First-principles data

We ran r2SCAN+rVV10 on a freestanding anatase (I41/amd) TiO2 (101) slab with 4 cation layers (2×1 cell, with 1 × (O replaced by 2 F) on each face per 39 Å² cell) (remark: not checked against measurements; these methods wrongly put other TiO2 phases below rutile) and found that its energy relative to the bulk rutile (P42/mnm) phase and free HF and H2O at 0 K is 56.6 meV per cation and its energy of the crystal that it was cut from relative to the bulk rutile (P42/mnm) phase is -4.3 meV per cation.